DFT results

formula; symmetry; system; functional; result
TiFeCo₂ intermetallic; P4/mmm, No. 123; (102)-oriented surface; DFT-r2SCAN; E_vac − E_F 4.52 eV
Cu3InGa7AlAs6S6; Pmm2; -; DFT-r2SCAN; volume per atom 21.0 A^3/atom